Simulation summary

| Crystal | Space group | Case | Theory | Remark | Result |
|---|---|---|---|---|---|
| gaseous Ru(C2Me2)(CO)3 | - | name: (2-butyne)tricarbonylruthenium | binary-encounter-Bethe (BEB) theory on G0W0 levels//ωB97X-D3(BJ) | not checked against measurements | total EI cross section (10 eV) 0.559 Å²; total EI cross section (12 eV) 1.81 Å²; total EI cross section (15 eV) 3.77 Å²; total EI cross section (20 eV) 8.96 Å²; total EI cross section (30 eV) 16.9 Å²; total EI cross section (50 eV) 23.6 Å² |
| near-interface V_Si in the HfO$_2$/SiO$_2$/Si(110) gate stack | - | 0.6 Å into the Si from interface 4, the lower (110) face of Si against SiO2, at a site bonded to 1 O + 3 Si | HSE06 | one site in one model; a metastable level; includes a wider rearrangement of the stack; not converged with the cell's size; this method missed its lab check | defect level (+2/+1) above E$_V$ of silicon 0.32 eV; E$_C$ − E$_t$ (+2/+1, Si) 0.81 eV; Fermi level above the amorphous HfO$_2$ VBM at which charge states +2 and +1 have equal formation energy 2.90 eV; E$_{CBM}$(a-HfO$_2$) − ε(+2/+1) 2.65 eV; Fermi level above the amorphous SiO$_2$ VBM at which charge states +2 and +1 have equal formation energy 3.91 eV; E$_{CBM}$(a-SiO$_2$) − ε(+2/+1) 3.56 eV |
| 6-atom magnesium cluster supported on monolayer HfS$_2$ in the 1T phase | - | lowest-energy geometry found, no chemical reaction with the support | r²SCAN+rVV10 | this method missed its lab check | per-atom dissociation energy of the supported cluster into isolated adatoms -0.10 eV; ΔE for detaching one adatom to infinite separation on the surface -0.22 eV; formation energy per metal atom (reference: bulk metal) 0.40 eV; average binding energy per atom of the supported cluster, free-atom reference (positive = bound) 1.42 eV; ΔE of fission into supported clusters of size 4 and 2 0.28 eV; ΔE of fission into supported clusters of size 3 and 3 0.30 eV |
| Si–Si bond breaking by HF attack on Si(OH)$_3$-SiH$_2$SiH$_3$ in water (cluster model for Si) | - | plus 3 explicit H2O, etchant conc. 1 M, proceeding associatively | ωB97M-V/SMD//B3LYP-D4 | this method missed its lab check | gas-phase electronic contribution to ΔG‡ at 25 °C 54.4 kJ/mol; continuum solvation component of the Gibbs free energy barrier at 25 °C -45.5 kJ/mol; vibrational zero-point term in the activation Gibbs energy at T = 25 °C 5.6 kJ/mol; thermal enthalpy term in the activation free energy at 25 °C -0.9 kJ/mol; activation entropy term −TΔS‡ at 25 °C 51.2 kJ/mol |
| the reaction CH3CH2CH2CH2* → CH3CH2CH2CH* + H* on Si-terminated HfSi(210) (axes b < c < a) | - | - | harmonic transition-state theory on rev-vdW-DF2 | this method missed its lab check on barriers | 200 °C forward rate constant, log10(k/s⁻¹) 6.5; 300 °C forward rate constant, log10(k/s⁻¹) 7.7; 400 °C forward rate constant, log10(k/s⁻¹) 8.6; common logarithm of the rate constant of the back reaction in s⁻¹ per site, at 300 °C and unit coverages 3.5 |
| Hf$_2$Si$_2$O$_5$N$_2$ in non-crystalline form | - | reaction Si-N + HCl → Si-Cl + H-N of one molecule with one Si-N bond, attack on Si bonded to 2 O and 2 N, at one 1.75 Å bond chosen for a low-energy TS, the leaving N linking 3 Si with angles of 110° and 120° to that bond | r²SCAN+rVV10 | this method missed its lab check on reaction energies; a learned potential made the glass; other bonds change too; the search is unsure in glasses with a metal; the attacked bond doesn't fully break | energy of the product minus that of the free molecule plus the empty glass 0.44 eV |
| amorphous In-Ga-Zn oxide (In:Ga:Zn = 2:3:1) | - | O atom (bonded to 2 In and 1 Ga; 3.60 Å from the defect) at an O vacancy holding two H (charge +2; as one H on metal and a hydroxyl; the missing O was bonded to 1 In and 2 Ga; nearest metals Ga at 1.8 Å, In at 2.2 Å, Ga at 2.5 Å, Ga at 3.4 Å and Ga at 3.8 Å) | r2SCAN | such values missed their lab check; a learned potential made the glass | ¹⁷O quadrupole coupling C_Q (eQV_zz/h) 4.60 MHz; EFG asymmetry parameter η 0.74 |
| alpha-aluminium oxide | R$\bar{3}$c | Ge–Zr complex (GeAl–ZrAl), charge +1, spin 1/2, about C3 symmetry, nucleus: Ge with 3 O at 1.82 Å, part of the defect and with the most spin | r²SCAN on HSE06 geometries | this charge is never the stable one | ⁷³Ge NQCC (eQV_zz/h) 19.7 MHz; Voronoi spin population of the atom 0.373 electrons |
| amorphous SiO2 of ordinary density, built by bond switching | - | reaction Si-O + HBr → Si-Br + H-O of one molecule with one Si-O bond, at one 1.6 Å bond picked as typical, with the attacked Si bonded to 4 O, and the leaving O to 2 Si at an angle of 155° to the bond | PBE0-D3(BJ) on r²SCAN+rVV10 geometries | the same calculation in r2SCAN+rVV10 missed its lab check on reaction energies; the glass is a bond-switching model; the attacked bond doesn't fully break | energy of the product minus that of the free molecule plus the empty glass 1.39 eV |
| bare (001) surface of monoclinic ZrO$_2$ | - | etch step Cl2(g) → Cl (on 1 O and 2 Zr) + Cl (on 1 Zr) (Cl2 breaking its Cl-Cl bond), simulation cell of 1.07 nm² | HSE06-D3(BJ)//r²SCAN+rVV10 | not checked against measurements; the molecule's bond ends only stretched, and its full parting wasn't followed; the surface is metastable, as it has a lower form | product energy minus the sum of the isolated reactant energies -0.98 eV |
| a shorted capacitor of polar (Pca21) Hf0.5Zr0.5O2 (111) between Pt(111) electrodes | - | 6 cation planes thick, ordered alloy, fcc Pt strained to fit the film, abrupt single-domain model, polarization counted from cubic fluorite, with 1/2 O added and 1/2 H added for each outermost cation at its top interface, polarized away from the top interface | TASK on r²SCAN+rVV10 geometries | not checked against measurements; an electrode reconstructed | internal electric field along the film normal (positive along the polarization) -4.5 MV/cm |
| amorphous In-Ga-Zn oxide (In:Ga:Zn = 1:4:1) | - | O atom (bonded to 1 In, 1 Ga and 1 Zn; 3.28 Å from the defect) at interstitial H (charge -1; as a hydroxyl; nearest metals Ga at 2.3 Å, Zn at 2.6 Å, Ga at 2.6 Å, In at 2.8 Å and Zn at 2.9 Å) | r2SCAN | such values missed their lab check; a learned potential made the glass; metals trap two of the electrons, and in HSE06 such forms are almost never as stable as charge +1; includes a lasting rearrangement of the glass | ¹⁷O quadrupole coupling C_Q (eQV_zz/h) 5.50 MHz; EFG asymmetry parameter η 0.19 |